DD-r2SCAN gives B_C in 3C-SiC (lowest-energy structure taken separately for each charge) (remark: the spin is unsure; not checked against measurements) an ε(+/0) − E_v of 0.32 eV, a pressure coefficient of the (+1/0) charge transition level with respect to the valence band edge of 1 meV/GPa and a rate of change with pressure of E_C − E_T for the (+1/0) level of -3 meV/GPa. HSE06 on r2SCAN+rVV10 geometries gives zinc blende Ga₀.₇₅Sc₀.₂₅N in which O replaces 6.25% of the anions and 2.08% of the cation sites are vacant for charge compensation (σ = 0, single SQS configuration, Ga₃₅Sc₁₂N₄₅O₃) (remark: this method missed its lab check) a computed energy gap (counting any defect levels) of 2.8 eV.